DFT results

Formula & Functional & Remark & Result & experiment \\
\hline
Nb5Si3 on Ge(001) & r²SCAN with HSE06 band edges & - & electron barrier height 0.555 eV; hole barrier height 0.0978 eV & - \\
I4/m Ti$_5$Se$_4$(110) contact to Cmcm Al$_2$TiO$_5$(011) & r²SCAN+rVV10 with HSE06 band edges & this method failed a lab check: a barrier's change between two metals on one substrate & electron barrier height 0.440 eV; hole barrier height 4.28 eV & - \\
AlGaSb$_2$(110) with a Ta overlayer & r²SCAN with HSE06 band edges & this method failed a lab check: a barrier's change between two contacts on one III–V crystal; this method failed a lab check: a barrier's change between two nitrides or other such compounds on Si or Ge & electron barrier height 0.332 eV; hole barrier height 0.516 eV & - \\
P-3m1 TiTe$_2$(0001) contact to Fm-3m KI(100) & r²SCAN+rVV10 with HSE06 band edges & this method failed a lab check: a barrier's change between two metals on one substrate & electron barrier height 3.56 eV; hole barrier height 1.15 eV & - \\
NbC(100)/single-layer ZrNCl & r²SCAN+rVV10 with HSE06 band edges & this method failed a lab check: a barrier's change between two contacts, against spectra & electron barrier height 0.0583 eV; hole barrier height 2.82 eV & - \\
I4/mmm TiGa$_3$(001) contact to Fm-3m HoN(100) & r²SCAN+rVV10 with HSE06 band edges & this method failed a lab check: a barrier's change between two metals on one substrate; 4f levels left out & electron barrier height -0.304 eV; hole barrier height 1.13 eV & - \\
Pnma Co$_2$Si(101) contact to P2$_1$/m HfSe$_3$(001) & r²SCAN+rVV10 with HSE06 band edges & this method failed a lab check: a barrier's change between two metals on one substrate & electron barrier height 0.0593 eV; hole barrier height 0.767 eV & - \\
Pm-3m TmTl(100) contact to Fd-3m ZnGa$_2$O$_4$(100) & r²SCAN+rVV10 with HSE06 band edges & this method failed a lab check: a barrier's change between two metals on one substrate; 4f levels left out & electron barrier height 0.509 eV; hole barrier height 3.91 eV & - \\
film of Sn(100) on LiF(001) & r²SCAN+rVV10 with HSE06 band edges & - & electron barrier height 6.26 eV & - \\
I4/mcm Hf$_2$Ge(101) contact to Cmcm AgCuS(100) & r²SCAN+rVV10 with HSE06 band edges & this method failed a lab check: a barrier's change between two metals on one substrate & electron barrier height 0.346 eV; hole barrier height 0.783 eV & - \\
Pb(001) on HfO2(101) (tetragonal zirconia structure) & r²SCAN+rVV10 with HSE06 band edges & - & electron barrier height 2.16 eV & - \\
Cmcm ZrSi$_2$(010) contact to I4/mmm Nd$_2$O$_2$Te(103), coincidence cell 4 & r²SCAN+rVV10 with HSE06 band edges & this method failed a lab check: a barrier's change between two metals on one substrate; 4f levels left out & electron barrier height 0.488 eV; hole barrier height 1.68 eV & - \\
I4$_1$/amd Sn(110) contact to Pnma BaH$_2$(100) & r²SCAN+rVV10 with HSE06 band edges & this method failed a lab check: a barrier's change between two metals on one substrate & electron barrier height 2.10 eV; hole barrier height 1.78 eV & - \\
Fm-3m Al(111) on P-1 Mg2V2O7(001), fit 2 & r²SCAN+rVV10 with HSE06 band edges & this method failed a lab check: a barrier's change between two metals on one substrate & electron barrier height 0.433 eV; hole barrier height 3.79 eV & - \\
Ge(110) with a TaN overlayer & r²SCAN with HSE06 band edges & this method failed a lab check: a barrier's change between two nitrides or other such compounds on Si or Ge & electron barrier height 0.745 eV; hole barrier height -0.0921 eV & TaN on Ge: Schottky barrier for electrons = 0.22 eV (n-type, sputtered nitride with 54.2% N) \\
Cmcm YSi(010) on Cmcm La3TaO7(001) & r²SCAN+rVV10 with HSE06 band edges & this method failed a lab check: a barrier's change between two metals on one substrate & electron barrier height 0.938 eV; hole barrier height 3.99 eV & - \\